* PbZnSSe (P6₃mc): LDA (remark: doubtful: it includes the strain energy of another functional's geometry) ΔHf -0.46 eV per atom
* Tl₂PdS₂ (Cmc2₁): GGA-PBEsol ΔHf -0.33 eV per atom
* La6C2SnSb (Fm-3m): r²SCAN ΔHf -0.69 eV per atom
* MgHg3Se3Te (Amm2): BLYP ΔHf -0.58 eV per atom
* Cs₂Rb₂Ag₂PAs (Pm): PET-OMat-S (machine-learned potential) ΔHf -0.34 eV per atom
* CrHg₃ (I4/mmm): HSE (remark: not the ground state) ΔHf 0.08 eV per atom
* Fe₆InGaB (P-6), spins ferromagnetic: r2SCAN+rVV10 ΔHf -0.03 eV per atom
* TaNb4W5 (P4/mmm): HSE ΔHf -0.05 eV per atom
* HfTeSe₄ (P2/m): r2SCAN+rVV10 ΔHf -0.76 eV per atom
* Hg₄STe₃ (P3m1): PET-OMat-S (machine-learned potential) ΔHf -0.12 eV per atom
* Zr₃N (P6₃22): GGA-PBEsol ΔHf -1.05 eV per atom
* C₈H₁₈N₂Te₄ (C2/m): mBEEF (remark: doubtful: it includes the strain energy of another functional's geometry) ΔHf 0.00 eV per atom
* CdS (P4₂/mnm): rVV10 (remark: doubtful: it includes the strain energy of another functional's geometry) ΔHf -0.68 eV per atom [expt.: CdS (greenockite, P63mc): formation enthalpy -161.9 kJ/mol (298.15 K)]
* Mn₈Ge (I4/mmm): r2SCAN+rVV10 ΔHf 0.34 eV per atom
* KMn₂Cl₇ (Cmmm): r²SCAN (remark: not the ground state) ΔHf -1.45 eV per atom
* Au4CoGa (Cmmm): r²SCAN ΔHf 0.00 eV per atom